Computed values

When SiGe (F-43m) at 6.25% Tl occupancy of the Ge site (1.5×10²¹ Tl atoms per cm³) (ordered alloy, neutral dopants in a periodic supercell, undoped r2SCAN lattice parameters, without SOC) is calculated with LAK on r²SCAN geometries (remark: not checked against measurements), the Fermi level below the valence band edge is 0.385 eV and the Fermi level below the conduction band edge is 1.276 eV. We ran LAK on r²SCAN geometries on B-doped Si3Ge (P-4m2, 2.08% of Si sites substituted, 7.5×10²⁰ cm⁻³) (ordered alloy, periodic array of neutral dopants, site beside 4 Si, at the undoped r2SCAN lattice, site symmetry -42m, no spin-orbit coupling) (remark: not checked against measurements; another form is close in energy, and other methods may prefer it) and found that its Fermi level below the valence band edge (undoped host with as many holes in jellium) is 0.278 eV.